Simulation summary

We ran r2SCAN+rVV10 on tetragonal Hf₃Te in P4/nmm and found that its net magnetic moment μ is 0.00 μB/atom.

We ran r²SCAN on a V_N⁰ center in orthorhombic NaRu₂GeN in Cmcm (under nitrogen-rich conditions) and found that its defect formation enthalpy ΔHf is 2.24 eV.

We ran r²SCAN on the (105) tetragonal HfW₂ surface in I4/mmm and found that its E_surf is 2.84 J m⁻².

When tetragonal KGaTe₂ in I4̄2d is calculated with r2SCAN+rVV10, the ρ_calc is 4.29 g/cm³, the energy above the convex hull of competing phases is 51 meV/atom and the E_coh per atom is 3.01 eV per atom.

We ran r²SCAN on tetragonal Ca₄Al₂N in I4₁/amd and found that its calculated energy gap is 0.00 eV.

When the (111̄) monoclinic GaRuO₄ surface in P2₁/c is calculated with r²SCAN, the E_surf is 1.01 J m⁻².

When orthorhombic Sc₅Co₂In₄ in Pbam is calculated with r²SCAN, the calculated energy gap is 0.00 eV.

We ran G0W0 with spin-orbit coupling on rhombohedral K₃Au₃Sb₂ in R3̄m and found that its calculated energy gap is 1.57 eV.

When orthorhombic AgZnInSe₃ in C222₁ is calculated with HSE, the volume per atom is 26.4 A^3/atom.

We ran r²SCAN on tetragonal ScCu₂Si₂ in I4/mmm and found that its modulus of rigidity (G) is 74 GPa and its modulus of elasticity is 188 GPa.

When larsenite (PbZnSiO₄) is calculated with r²SCAN, the net magnetic moment μ is 0.00 μB/atom.

When the (221) surface of Nb2Pt in P42/mnm is calculated with r²SCAN, the E_surf is 2.56 J m⁻².

We ran r²SCAN on orthorhombic PrFeSi₂ in Cmcm and found that its incompressibility is 102 GPa.

When hexagonal Y₂ScGa₃O₉ in P6₃cm is calculated with HSE, the formation energy per atom is -2.85 eV per atom.

We ran r2SCAN+rVV10 on the (010) monoclinic Hg₂ZnTe₃ surface in Cc (remark: about 0.3 eV less on a face of like energy) and found that its depth of the conduction band minimum below the vacuum level in semilocal DFT is 4.74 eV and its ionization potential (semilocal DFT) is 5.05 eV.

When rhombohedral NaNi₆Ge₄ in R3̄m is calculated with r²SCAN, the modulus of rigidity (G) is 65 GPa and the modulus of elasticity is 171 GPa.

We ran r²SCAN on orthorhombic calcium tellurate in Pbcn and found that its high-frequency dielectric constant ε∞ is 3.25, its frequency of the softest optical mode at the Brillouin-zone center is 61 1/cm and its wavenumber of the highest vibrational mode at the Brillouin zone center with TO–LO splitting is 809 1/cm.

When orthorhombic Rb₂MgO₂ in Ibam is calculated with r2SCAN+rVV10, the net magnetic moment μ is 0.00 μB/atom.

We ran r²SCAN on trigonal La₂SbH₃ in P3̄m1 and found that its formation energy per atom is -0.95 eV per atom.

We ran r²SCAN on the (001) surface of HfSiSe in P4/nmm (remark: on (001), next to Hf and Se) and found that its r2SCAN H₂(g) dissociative chemisorption barrier is 2.19 eV, its E_ads(dissociated H₂, adjacent fragments, r2SCAN) is 1.93 eV and its r2SCAN saddle-point energy for H₂ dissociation is 2.19 eV.

When TiV4W in F-43m is calculated with r²SCAN, the modulus of rigidity (G) is 34 GPa and the modulus of elasticity is 97 GPa.

When the (111) cubic double perovskite barium magnesium tungstate surface is calculated with r2SCAN+rVV10, the E_surf is 1.46 J m⁻².

When Hg2SnSe4 (I-4) is measured, the density is 7.13 g/cm³ (thiogallate (defect chalcopyrite), calculated from lattice parameters, X-ray). When tetragonal Hg₂SnSe₄ in I4̄ is calculated with r2SCAN+rVV10, the ρ_calc is 7.05 g/cm³, the energy above the convex hull of competing phases is 12 meV/atom and the E_coh per atom is 2.57 eV per atom.

We ran r2SCAN+rVV10 on TeSe6Cl2 in C2/c and found that its net magnetic moment μ is 0.00 μB/atom.

We ran r²SCAN on the (112̄1) hexagonal Sc₂Ni₁₂P₇ surface in P6̄ (nonmagnetic calculation) and found that its E_surf is 1.61 J m⁻².

We ran a fit to the RPA's screening (on r2SCAN's bands) on rhombohedral ordered ZnSe₀.₈S₀.₂ in R3m and found that its inverse range of the dielectric screening is 1.23 Å⁻¹.

We ran r2SCAN+rVV10 on orthorhombic CdAlSbTe in Pmn2₁ and found that its ρ_calc is 5.12 g/cm³, its energy above the convex hull of competing phases is 6 meV/atom and its E_coh per atom is 2.96 eV per atom.

When orthorhombic perovskite praseodymium indate is calculated with HSE06 with spin-orbit coupling where it matters, over all directions (remark: without spin-orbit coupling), the electron effective mass is 0.40 m_e.

When tetragonal CaNi₄Ga₂ in I4/mcm is calculated with r²SCAN, the incompressibility is 130 GPa.

We ran r²SCAN on monoclinic Cs₂Li₂P₂Se₆ in C2/m and found that its ρ_calc is 3.60 g/cm³, its energy above the convex hull of competing phases is 15 meV/atom and its E_coh per atom is 3.13 eV per atom.

We ran r²SCAN on orthorhombic Sc₅Co in Cmcm and found that its volume per atom is 22.2 A^3/atom.

We ran r²SCAN on SrCu2Sb2 in C2/m and found that its modulus of rigidity (G) is 33 GPa and its modulus of elasticity is 85 GPa.